{"formula": "bare (-111) surface of monoclinic HfO2", "case": "I atom (in I3Ti; bonded to Ti, and to 2 Hf of the surface) of reacted TiI4 (split into I3Ti (on Hf and O) and I (on Hf)), coverage 0.76 per nm²", "xc": "r2SCAN ΔSCF on r2SCAN+rVV10 geometries", "remark": "its lab check passed, but had no case like this; other products may be lower", "I 3d5/2 core ionization energy (relative to the vacuum level of the surface with no adsorbate, calibrated using one experimental peak) [eV]": 624.77}
{"formula": "gallium zinc oxide (amorphous, 2 Ga per 1 Zn)", "case": "O atom (bonded to 2 Ga and 1 Zn; 2.97 Å from the defect) at interstitial H (charge -1; as a hydroxyl; nearest metals Zn at 2.2 Å, Zn at 2.5 Å, Ga at 2.5 Å, Ga at 2.7 Å and Ga at 2.7 Å)", "xc": "DFT (r2SCAN)", "remark": "not checked against measurements; a learned potential made the glass; the structure isn't a minimum in HSE06; metals trap two of the electrons; includes a lasting rearrangement of the glass; without the cell's charged background, about 0.2 eV higher per unit of positive charge; with the core hole its sign may differ", "O 1s XPS binding energy shift (initial-state approximation) referenced to the mean of all O sites in the defect-free film [eV]": -0.07, "defect-induced initial-state shift in the O 1s binding energy of the same atom [eV]": -0.18}
{"formula": "splitting of surface-bound Si2H6 into 2 surface-bound SiH3 fragments on rhodium(211) with a pre-existing chlorine coverage of 5.6 atoms per nm²", "case": "1.07 nm² cell", "xc": "harmonic transition-state theory on rev-vdW-DF2", "remark": "this method missed its lab check on clean surfaces' barriers; an adsorbed state may be short-lived; the path may rise further; only an estimate, as no saddle converged", "log10(k_rev/s⁻¹) at 300 °C, per site at unit coverages": -22.2}
{"formula": "gallium zinc oxide (amorphous, 1 Ga per 1 Zn)", "case": "O atom (bonded to 2 Ga and 1 Zn; 3.12 Å from the defect) at an O vacancy with one H 2.2 Å away (charge -1; as H on metal; the missing O was bonded to 1 Ga and 3 Zn; the metals nearest to the vacant site are Ga at 1.5 Å, Zn at 1.7 Å, Zn at 1.8 Å, Zn at 2.0 Å and Ga at 3.3 Å)", "xc": "LAK on r2SCAN geometries", "remark": "such values missed their lab check; a learned potential made the glass; metals trap two of the electrons", "¹⁷O quadrupolar coupling constant C_Q [MHz]": 5.75}
{"formula": "monoclinic P21/c Hf0.5Zr0.5O2 with 18.8% cation-site Cr doping and 4.69% of O sites vacant for charge compensation", "case": "stress-free, one quasi-random Hf13Zr13Cr6O61 cell", "xc": "DFT (r2SCAN)", "remark": "not checked against measurements", "total energy difference with respect to the polar Pca2_1 polymorph [meV per formula unit]": -35.9}
{"formula": "alpha-GaN", "case": "N_i–Sc_Ga complex, net spin 2 μB at charge +1 and 1 μB at charge 0", "xc": "DD-r2SCAN", "(0/+) CTL above the VBM [eV]": 1.65, "(0/+) CTL below the CBM [eV]": 2.04}
{"formula": "hydrogen loss from adsorbed CH2OH (CH2OH* → CHOH* + H*) on the Mo/Si-terminated (110) slab of tetragonal MoSi2", "xc": "harmonic transition-state theory on rev-vdW-DF2", "remark": "this method missed its lab check on barriers", "base-10 logarithm of the forward reaction rate constant in s⁻¹ at 200 °C": 7.4, "base-10 logarithm of the forward reaction rate constant in s⁻¹ at 300 °C": 8.5, "base-10 logarithm of the forward reaction rate constant in s⁻¹ at 400 °C": 9.3, "log10(k_rev/s⁻¹) at 300 °C, per site at unit coverages": 8.6}
{"formula": "substitutionally Cl-doped HfS2 (P-3m1, 2.08% of S sites, 6.2×10²⁰ cm⁻³)", "case": "bulk layered crystal, periodic array of neutral dopants, at the undoped r2SCAN+rVV10 lattice, no spin-orbit coupling", "xc": "TASK on r2SCAN+rVV10 geometries", "remark": "not checked against measurements", "number of free electrons per dopant atom": 1}
{"formula": "vacant Al site close to the coherent, pseudomorphic Al0.25Ga0.75N/GaN(0001) interface", "case": "1.0 Å into the Al0.25Ga0.75N from interface 2, the N face, (000-1), of GaN against Al0.25Ga0.75N, at a site bonded to 4 N, Fermi level at the VBM of GaN, against fcc Al", "xc": "hybrid DFT (HSE06)", "remark": "one site in one model; the defect moves or rebonds away from this site; a hybrid's energy for a metal is a doubtful reference; not checked against measurements", "ΔE_f, charge state +4 [eV]": 7.14, "ΔE_f, charge state +3 [eV]": 7.17, "ΔE_f, charge state +2 [eV]": 8.10}
{"formula": "gas-phase electron-impact dissociative ionization Pd(CO)3 + e⁻ → CO⁺ + Pd(CO)2 + 2e⁻", "xc": "CCSD(T)//ωB97X-D3(BJ)", "remark": "not checked against measurements", "thermodynamic threshold energy at 0 K [eV]": 14.66}
{"formula": "fluorinated MgO(111), with 13.1 bridging F per nm²", "case": "recoil ejection of MgF3 from the surface, kick along the outward normal to the group MgF3 as a whole with ligands that it shared with its neighbours, which has 3 Mg-O and 6 F-Mg bonds to the surface and whose Mg lies 0.96 Å below the highest atom, 0.91 nm² cell at 0 K, one trajectory after a recoil of 19.11 eV", "xc": "r2SCAN molecular dynamics", "net restoring force F acting on the recoiling MgF3 at 8.02 fs [eV/Å]": 7.12, "net restoring force F acting on the recoiling MgF3 at 16.02 fs [eV/Å]": 6.88, "net restoring force F acting on the recoiling MgF3 at 25.92 fs [eV/Å]": 4.38, "net restoring force F acting on the recoiling MgF3 at 36.05 fs [eV/Å]": 2.96, "net restoring force F acting on the recoiling MgF3 at 47.77 fs [eV/Å]": 2.53, "net restoring force F acting on the recoiling MgF3 at 61.13 fs [eV/Å]": 2.14}
{"formula": "cubic Y2O3", "sg": "Ia-3", "case": "Si_Y–Ca_Y complex, charge -1, spin 1/2, on the Y site with 6 O at a mean 2.28 Å and the Y site with 6 O at a mean 2.28 Å, about C1 symmetry, nucleus: Si with 4 O at 1.66 to 1.70 Å, part of the defect, 3.75 Å from the atom with the most spin", "xc": "DD-PBE0 on HSE06 geometries", "remark": "this charge is never the stable one; the isotropic part lacks core polarization", "²⁹Si a_iso [MHz]": -19.7, "²⁹Si anisotropic hyperfine parameter b (with A∥ = a + 2b) [MHz]": -0.73}
{"formula": "polar Pca2₁ ZrO2 containing Lu on 6.25% of cation sites together with compensating O-site vacancies on 1.56% of O sites", "case": "(111) film at 0% biaxial strain, one quasi-random Zr30Lu2O63 cell, uniform polarization reversal with oxygen crossing the cation planes, through Pbcm", "xc": "r2SCAN+rVV10", "average relative displacement of anions and cations on polarization reversal [angstrom]": 0.715, "Z* of an anion averaged over its travel [e]": -2.01}
{"formula": "β-Si3N4(0001) with 6.0 NH2 and 6.0 NH per nm²", "case": "band of the symmetric N-H stretch of weakly hydrogen-bonded NH2 bonded to Si (2 modes per cell) at the reacting site after the step N-H* + SiPh(OMe)3 → N-SiPh(OMe)2* + MeOH, 1.5 nm² cell", "xc": "rev-vdW-DF2", "remark": "such values missed their lab check in r2SCAN+rVV10; the product may have lower forms", "mean harmonic wavenumber weighted by IR intensity [1/cm]": 3370}
{"formula": "indium gallium oxide (amorphous, 2 In per 1 Ga)", "case": "In atom (bonded to 6 O; 1.81 Å from the defect) at an O vacancy (charge +2; the missing O was bonded to 2 In and 2 Ga; nearest metals In at 1.8 Å, Ga at 2.1 Å, In at 2.2 Å, Ga at 2.6 Å and Ga at 3.4 Å)", "xc": "DFT (r2SCAN)", "remark": "such values missed their lab check, which had only other elements; a learned potential made the glass; includes a lasting rearrangement of the glass", "C_Q(¹¹⁵In) [MHz]": 157, "quadrupolar asymmetry": 0.26}
{"formula": "the gas-phase protolysis AlH2F + H2 → AlH3 + HF", "xc": "CCSD(T)//ωB97X-D3(BJ)", "enthalpy change from reactants to products at 298 K [kJ mol⁻¹]": 178.4}
{"formula": "a free-standing (100) film of 8 cation layers cut from tetragonal (P42/nmc) Hf0.5Zr0.5O2", "case": "indexed on a 3.6 × 3.6 × 5.2 Å cell, Hf and Zr in alternate planes, with 3 NH3 taken up on each face per 37 Å² cell", "xc": "PBEsol on r2SCAN+rVV10 geometries", "remark": "not checked against measurements", "surface energy per unit area (mean of both faces, relative to the crystal and free NH3 at 0 K) [J m-2]": 0.22, "energy with respect to the bulk monoclinic (P21/c) phase and isolated NH3 at 0 K [meV per cation]": 170.5, "polymorph energy of the bulk from which the slab was cut, measured from the monoclinic (P21/c) bulk [meV per cation]": 106.7}
{"formula": "rock salt AlN with C on 4.17% of the anion sites and O on 4.17% of the anion sites", "case": "stress-free, Al48C2N44O2 cell", "xc": "DFT (PBEsol)", "remark": "not checked against measurements", "unit-cell parameter a [angstrom]": 4.056}
{"formula": "F-43m phase of ZnSe with N-for-Se substitution at 6.25% of the Se positions (doping level 1.4×10²¹ cm⁻³)", "case": "periodic array of neutral dopants, at the undoped r2SCAN lattice, no spin-orbit coupling", "xc": "DFT (r2SCAN)", "remark": "not checked against measurements", "E_V − E_F (undoped host with the same number of holes in jellium) [eV]": 0.223}
{"formula": "non-crystalline In–Ga–Zn oxide with [In]:[Ga]:[Zn] = 5:1:6", "case": "Zn atom (bonded to 4 O; 2.07 Å from the defect) at an O vacancy (charge +2; the missing O was bonded to 4 Zn; nearest metals Zn at 2.0 Å, Zn at 2.1 Å, Zn at 2.1 Å, Zn at 2.3 Å and Ga at 3.3 Å)", "xc": "LAK on r2SCAN geometries", "remark": "such values missed their lab check; a learned potential made the glass", "⁶⁷Zn quadrupole coupling C_Q (eQV_zz/h) [MHz]": 30.3}
{"formula": "RuSi", "sg": "Pm-3m", "case": "vacancy-mediated In diffusion, on Ru's site, paired with a vacancy of Ru", "xc": "optB86b-vdW on r2SCAN geometries", "remark": "the same calculation in r2SCAN missed its lab check; may not be converged with the cell's size", "activation energy for diffusion with a frozen-in vacancy concentration [eV]": 2.88}
{"formula": "first transition state in the aqueous oxidation of the Si-Ge bond of SiH(GeH3)2-GeH3 (a cluster model of SiGe) by H2O2 with F⁻", "case": "3 further explicit waters, etchant at 1 mol/L, its parts already together, multistep oxidation; at this point: Si-O forms and 2 H transfers", "xc": "ωB97M-V/SMD//B3LYP-D4", "Si-Ge WBO (bond to leaving group)": 0.97, "intrinsic atomic orbital (IAO) charge on the Si center [e]": 0.30, "leaving-germanium IAO charge [e]": 0.22, "WBI(Si–O, forming)": 0.17}
{"formula": "non-crystalline In–Ga–Zn oxide with [In]:[Ga]:[Zn] = 3:2:1", "case": "O atom (bonded to 3 In and 1 Ga; 2.99 Å from the defect) at interstitial H (charge -1; as H on metal; nearest metals In at 1.8 Å, In at 1.9 Å, Ga at 2.9 Å, Ga at 3.0 Å and Ga at 3.1 Å)", "xc": "HSE06 on r2SCAN geometries", "remark": "such values missed their lab check; a learned potential made the glass; usually not the lowest form at this charge; includes a lasting rearrangement of the glass", "¹⁷O quadrupolar coupling constant C_Q [MHz]": -2.14}
{"formula": "otherwise hydrogen-terminated Si(110) surface", "case": "reaction F* + H* → HF(g) (recombinative desorption) at two top atoms that face each other across a trough (Ge-F and Ge-H), 1.25 nm² cell", "xc": "r2SCAN+rVV10", "remark": "not checked against measurements", "reaction energy with products at infinite separation [eV]": 2.11, "pre-desorption reaction energy (to adsorbed products) [eV]": 1.90, "desorption energy of the gaseous product [eV]": 0.21}